Compound  Space group  Case  Functional  Calculated smallest direct gap [eV]
ScGe2SbTe5  P3m1  -  HSE03  0.579
rorisite (CaFCl)  -  (100) in-plane biaxial strain of +2.4%  PBE0@PBE  8.087